First-principles data

CsTlClI (P4mm), (110) surface, 14.1 Å film by GGA-PBE → ionization energy 5.04 eV
monoclinic MgGeO3 (001) (C2/m), 17.2-Å-thick slab by r²SCAN → ionization energy 6.59 eV
wurtzite BeSe (11-20), 3.7-Å-thick slab by GGA-PBE → ionization energy 6.47 eV
orthorhombic CsBaI3 (010) (Pnma), 10.5-Å-thick slab by WC → ionization energy 5.54 eV